## Na4NiO4 (P-421c)
r2SCAN results
ρ$_{calc}$: 3.11 g/cm³
decomposition energy (negative if stable): 71 meV per atom
atomization energy per atom: 3.56 eV atom⁻¹
density of states at the Fermi energy: 0.23 per eV per atom

## Li$_3$MoO$_4$(OH) (R3m, rhombohedral)
r2SCAN+rVV10 results
ρ$_{calc}$: 2.68 g/cm³
decomposition energy (negative if stable): 55 meV per atom
atomization energy per atom: 4.83 eV atom⁻¹

## KPtF$_3$ (Pm-3m, cubic)
r2SCAN results
ρ$_{calc}$: 5.90 g/cm³
decomposition energy (negative if stable): 361 meV per atom
atomization energy per atom: 3.62 eV atom⁻¹

## Fe8N7 (R-3m)
r2SCAN results
ρ$_{calc}$: 5.55 g/cm³
decomposition energy (negative if stable): 81 meV per atom
atomization energy per atom: 4.78 eV atom⁻¹
density of states at the Fermi energy: 0.32 per eV per atom

## Li2MgPd3In2 (Immm), no spin
r2SCAN+rVV10 results
ρ$_{calc}$: 7.51 g/cm³
atomization energy per atom: 3.53 eV atom⁻¹
density of states at the Fermi energy: 0.344 per eV per atom

## ZrVF$_6$ (Fm-3m, cubic)
r2SCAN results
ρ$_{calc}$: 3.15 g/cm³
decomposition energy (negative if stable): -1 meV per atom
atomization energy per atom: 5.62 eV atom⁻¹

## Ca$_2$ZnAl$_3$ (P6$_3$/mmc, hexagonal)
r2SCAN results
ρ$_{calc}$: 3.02 g/cm³
decomposition energy (negative if stable): 25 meV per atom
atomization energy per atom: 3.06 eV atom⁻¹
density of states at the Fermi energy: 0.59 per eV per atom

## Li$_6$ZnO$_4$ (P4$_2$/nmc, tetragonal)
r2SCAN results
ρ$_{calc}$: 2.92 g/cm³
decomposition energy (negative if stable): -10 meV per atom
atomization energy per atom: 3.97 eV atom⁻¹

## SeICl$_3$ (I-43m, cubic)
r2SCAN+D4 results
ρ$_{calc}$: 3.03 g/cm³
decomposition energy (negative if stable): 53 meV per atom

## NaZrO(AsO$_4$) (C2/c, monoclinic)
r2SCAN+rVV10 results
ρ$_{calc}$: 4.19 g/cm³
atomization energy per atom: 5.53 eV atom⁻¹

## LiO$_3$ (Imm2, orthorhombic)
r2SCAN+rVV10 results
ρ$_{calc}$: 2.41 g/cm³
decomposition energy (negative if stable): 105 meV per atom
atomization energy per atom: 3.25 eV atom⁻¹

## RbLa$_3$O$_4$Br$_2$ (P4/mmm, tetragonal)
r2SCAN results
ρ$_{calc}$: 5.23 g/cm³
decomposition energy (negative if stable): 31 meV per atom
atomization energy per atom: 5.86 eV atom⁻¹

## CuMnS$_2$ (Pna2$_1$, orthorhombic), spin polarization neglected
PBE results
ρ$_{calc}$: 4.48 g/cm³
atomization energy per atom: 3.66 eV atom⁻¹
density of states at the Fermi energy: 0.64 per eV per atom

## Mg$_2$Co$_3$Ni (P6$_3$/mmc, hexagonal)
r2SCAN results
ρ$_{calc}$: 6.01 g/cm³
decomposition energy (negative if stable): 47 meV per atom
atomization energy per atom: 3.72 eV atom⁻¹
density of states at the Fermi energy: 0.62 per eV per atom

## U$_2$PN (P6$_3$/mmc, hexagonal)
r2SCAN+rVV10 results
ρ$_{calc}$: 11.81 g/cm³
decomposition energy (negative if stable): 238 meV per atom
atomization energy per atom: 6.27 eV atom⁻¹
density of states at the Fermi energy: 0.58 per eV per atom

## Ba$_3$SrFe$_4$O$_{10}$ (C2, monoclinic)
r2SCAN results
ρ$_{calc}$: 5.19 g/cm³
decomposition energy (negative if stable): 36 meV per atom
atomization energy per atom: 5.37 eV atom⁻¹

## cubic La3PbN (Pm-3m, No. 221)
PBE results
ρ$_{calc}$: 7.81 g/cm³
atomization energy per atom: 5.10 eV atom⁻¹
density of states at the Fermi energy: 0.68 per eV per atom

## monoclinic KBiF4 (P21/m, No. 11)
r2SCAN results
ρ$_{calc}$: 5.91 g/cm³
decomposition energy (negative if stable): 23 meV per atom
atomization energy per atom: 3.88 eV atom⁻¹

## RaPtO$_3$ (P6$_3$mc, hexagonal)
vdW-DF3-opt2 results
ρ$_{calc}$: 9.59 g/cm³
decomposition energy (negative if stable): -89 meV per atom

## NaDyS$_2$ (R-3m, rhombohedral)
r2SCAN+rVV10 results
ρ$_{calc}$: 4.68 g/cm³
decomposition energy (negative if stable): -147 meV per atom

## CaMoF6 (P42/mcm)
r2SCAN+U results
ρ$_{calc}$: 3.90 g/cm³
decomposition energy (negative if stable): -32 meV per atom

## Cu$_3$S$_2$ (Im-3, cubic)
r2SCAN results
ρ$_{calc}$: 5.47 g/cm³
decomposition energy (negative if stable): 194 meV per atom
atomization energy per atom: 3.59 eV atom⁻¹
density of states at the Fermi energy: 0.83 per eV per atom

## K$_2$Al$_2$Sb$_2$O$_7$ (P-3m1, trigonal)
r2SCAN+rVV10 results
ρ$_{calc}$: 3.71 g/cm³
decomposition energy (negative if stable): -28 meV per atom
atomization energy per atom: 5.05 eV atom⁻¹

## La$_2$AlRhS$_6$ (P2$_1$/c, monoclinic)
PBE results
ρ$_{calc}$: 4.85 g/cm³
decomposition energy (negative if stable): 96 meV per atom
atomization energy per atom: 5.03 eV atom⁻¹

## Ti2FeBe (Fm-3m)
PBE results
ρ$_{calc}$: 5.15 g/cm³
atomization energy per atom: 5.03 eV atom⁻¹
density of states at the Fermi energy: 0.53 per eV per atom

## NaErO$_2$ (R-3m, rhombohedral)
r2SCAN results
ρ$_{calc}$: 6.92 g/cm³
decomposition energy (negative if stable): 6 meV per atom

## Ta$_4$MnB$_5$ (Cmcm, orthorhombic)
r2SCAN results
ρ$_{calc}$: 12.87 g/cm³
decomposition energy (negative if stable): 30 meV per atom
atomization energy per atom: 7.37 eV atom⁻¹
density of states at the Fermi energy: 0.21 per eV per atom

## Li2AgGe (R-3m)
r2SCAN results
ρ$_{calc}$: 5.31 g/cm³
decomposition energy (negative if stable): -34 meV per atom
atomization energy per atom: 2.80 eV atom⁻¹
density of states at the Fermi energy: 0.14 per eV per atom

## Rb$_2$TlTaS$_4$ (Ama2, orthorhombic)
r2SCAN+rVV10 results
ρ$_{calc}$: 4.68 g/cm³
atomization energy per atom: 4.32 eV atom⁻¹

## U2CN (I41/amd)
r2SCAN+rVV10 results
ρ$_{calc}$: 13.88 g/cm³
decomposition energy (negative if stable): 17 meV per atom
atomization energy per atom: 7.02 eV atom⁻¹
density of states at the Fermi energy: 0.95 per eV per atom

## Ti$_2$CuAl$_5$ (P4/mmm, tetragonal)
r2SCAN results
ρ$_{calc}$: 4.08 g/cm³
decomposition energy (negative if stable): -15 meV per atom
atomization energy per atom: 4.34 eV atom⁻¹
density of states at the Fermi energy: 0.33 per eV per atom

## RaMnO$_2$ (P4$_1$2$_1$2, tetragonal)
r2SCAN+U results
ρ$_{calc}$: 7.20 g/cm³